Relaxed structures from a DFT study of the reaction TaF5* → TaF4* + F* on Al-terminated Al3Ta(110) precovered with 3.6 CH3CH(CH2)CH3 per nm²

They can include metastable forms and reference structures, such as a clean host or a free molecule. Learned potentials proposed many of the starting structures, and made any amorphous part.

A slab (Al66C20H45Ta18), relaxed in rev-vdW-DF2 with the first 48 atoms held:
149
Lattice="10.8783 0 0 -2.7196 12.8247 0 0 0 27.5" pbc="T T F"
Al 1.36 2.138 6
Al 4.079 2.138 6
Al 6.799 2.138 6
Al 9.518 2.138 6
Al -1.36 6.412 6
Al 1.36 6.412 6
Al 4.079 6.412 6
Al 6.799 6.412 6
Al -1.36 10.687 6
Al 1.36 10.687 6
Al 4.079 10.687 6
Al 6.799 10.687 6
Al 0 0 7.36
Ta 2.72 0 7.36
Al 5.439 0 7.36
Ta 8.159 0 7.36
Ta 0 4.275 7.36
Al 2.72 4.275 7.36
Ta 5.439 4.275 7.36
Al 8.159 4.275 7.36
Al 0 8.55 7.36
Ta 2.72 8.55 7.36
Al 5.439 8.55 7.36
Ta 8.159 8.55 7.36
Al 1.36 2.138 8.72
Al 4.079 2.138 8.72
Al 6.799 2.138 8.72
Al 9.518 2.138 8.72
Al -1.36 6.412 8.72
Al 1.36 6.412 8.72
Al 4.079 6.412 8.72
Al 6.799 6.412 8.72
Al -1.36 10.687 8.72
Al 1.36 10.687 8.72
Al 4.079 10.687 8.72
Al 6.799 10.687 8.72
Ta 0 0 10.079
Al 2.72 0 10.079
Ta 5.439 0 10.079
Al 8.159 0 10.079
Al 0 4.275 10.079
Ta 2.72 4.275 10.079
Al 5.439 4.275 10.079
Ta 8.159 4.275 10.079
Ta 0 8.55 10.079
Al 2.72 8.55 10.079
Ta 5.439 8.55 10.079
Al 8.159 8.55 10.079
Al 1.365 2.14 11.381
Al 4.088 2.138 11.41
Al 6.807 2.131 11.388
Al 4.073 6.419 11.374
Al 6.794 6.419 11.371
Al 1.358 10.682 11.374
Al 6.796 10.697 11.359
Al 9.529 2.136 11.499
Al 1.354 6.401 11.484
Al 9.508 6.401 11.495
Al -1.36 10.688 11.508
Al 4.079 10.688 11.491
Ta 0.022 4.255 12.738
Ta 2.702 8.537 12.746
Ta 8.114 8.563 12.741
Ta 2.751 0.016 12.76
Ta 8.166 0.001 12.752
Ta 5.447 4.293 12.783
Al 2.726 4.308 12.931
Al 0.016 0.032 12.992
Al 8.198 4.269 13.016
Al 5.402 8.617 12.965
Al 2.746 12.766 13.023
Al -0.039 8.453 13.134
Al 4.103 2.131 14.043
Al 6.809 2.105 14.001
Al 1.396 2.183 13.995
Al 4.08 6.468 13.991
Al 6.79 6.452 13.967
Al 1.343 10.657 13.964
Al 6.793 10.707 13.95
Al 1.367 6.312 14.308
Al 4.061 10.677 14.35
Al 9.554 2.169 14.361
Al 9.457 6.383 14.391
Al -1.357 10.691 14.37
H 2.635 4.859 16.014
H 6.579 7.44 16.122
C 2.026 5.772 16.177
H 6.416 0.288 16.329
C 4.299 10.415 16.34
C -1.791 10.966 16.338
H 1.327 1.678 16.363
C 9.462 2.092 16.384
C 9.139 6.118 16.391
H 4.883 9.476 16.424
H 1.017 11.404 16.433
H -2.074 12.033 16.432
H 8.631 5.14 16.502
H 3.63 7.203 16.482
H 8.16 10.39 16.528
H 8.464 2.516 16.616
H 1.505 8.467 16.574
H 5.867 11.878 16.603
H 9.402 1.029 16.683
H -0.101 3.771 16.711
H 1.133 5.418 16.724
H -0.723 5.96 16.791
H 3.31 10.184 16.773
H 8.766 8.177 16.955
C 2.781 6.767 17.061
C 6.912 7.121 17.13
C -0.352 2.821 17.218
C 4.965 11.532 17.151
C 0.93 2.005 17.346
H 6.529 6.102 17.314
C 8.433 7.17 17.265
H -0.449 9.564 17.287
C 4.025 12.727 17.311
C -0.772 10.611 17.436
C 0.474 11.492 17.392
C 1.867 7.921 17.463
H 0.214 12.557 17.511
H 1.731 2.573 17.846
H 6.416 7.803 17.839
H 7.226 0.728 17.856
H 0.745 1.082 17.921
H 3.122 12.431 17.868
H 4.054 5.261 18.005
H 0.985 7.533 18
H 2.377 8.639 18.122
H 1.177 11.218 18.194
C 3.377 6.08 18.294
H 6.134 10.194 18.426
C 5.429 11.034 18.526
C 10.001 3.16 18.618
H 9.087 3.768 18.562
C 8.803 6.982 18.744
C -1.418 10.7 18.825
H 2.574 5.649 18.916
H 3.945 6.79 18.917
H -0.987 7.043 18.898
H 8.569 10.061 18.891
H -1.734 11.735 19.037
H 8.471 5.994 19.1
H 4.568 10.682 19.119
H 5.932 11.832 19.096
H 9.76 2.236 19.171
H -0.131 3.722 19.205
H 8.328 7.747 19.379
H -0.714 10.391 19.615
